crystal	space group	functional	result
V2O5	No. 2	r2SCAN	bulk over shear modulus 2.41; longitudinal sound speed 5.18 km/s; transverse sound speed 2.68 km/s; mean sound speed 3.00 km/s; Debye temperature 373 K; minimum lattice thermal conductivity 1.0 W/(m K)
CuPdRhNb	No. 119	r2SCAN	bulk modulus 222 GPa